{"compound": "ThRh", "space_group": "Cmcm", "method": "r2SCAN", "E_form [eV/atom]": -1.0, "experiment": "formation enthalpy = -1.205 eV/atom (orthorhombic, 298 K)"}
{"compound": "Co2La4Ni", "space_group": "I-42d, tetragonal", "method": "r2SCAN", "E_form [eV/atom]": 0.0}
{"compound": "AgBi2Pd9", "space_group": "P4/mmm, tetragonal", "method": "r2SCAN", "E_form [eV/atom]": -0.2}
{"compound": "CaAu8", "space_group": "I4/mmm", "method": "r2SCAN", "E_form [eV/atom]": -0.2}
{"compound": "La3Ti2O4N3", "space_group": "I-4m2", "method": "r2SCAN", "E_form [eV/atom]": -2.8}
{"compound": "PrCuSn", "space_group": "P63/mmc", "method": "r2SCAN", "E_form [eV/atom]": -0.6}
{"compound": "CuEuSn2", "space_group": "Cmcm, orthorhombic", "method": "r2SCAN", "E_form [eV/atom]": -0.5}
{"compound": "Ba8In3", "space_group": "Pm-3m, cubic", "method": "r2SCAN", "E_form [eV/atom]": -0.3}
{"compound": "CaScGa2", "space_group": "P4/mmm", "method": "r2SCAN", "E_form [eV/atom]": -0.6}
{"compound": "F5GeHg", "space_group": "P-1, triclinic", "method": "r2SCAN+rVV10", "E_form [eV/atom]": -2.3}
{"compound": "SrPd3Zn9", "space_group": "C2/m", "method": "r2SCAN", "E_form [eV/atom]": -0.4}
{"compound": "PSb2Y3", "space_group": "P-3m1, trigonal", "method": "r2SCAN+rVV10", "E_form [eV/atom]": -1.5}
{"compound": "HgO8PuS2", "space_group": "C2/m, monoclinic", "method": "r2SCAN+rVV10", "E_form [eV/atom]": -1.8}
{"compound": "Ni4TaZn3", "space_group": "P4/mmm, tetragonal", "method": "r2SCAN", "E_form [eV/atom]": -0.2}
{"compound": "Al6Ga5", "space_group": "C2/m, monoclinic", "method": "r2SCAN", "E_form [eV/atom]": 0.1}
{"compound": "F2O3SeTi", "space_group": "P21/c, monoclinic", "method": "r2SCAN+rVV10", "E_form [eV/atom]": -2.4}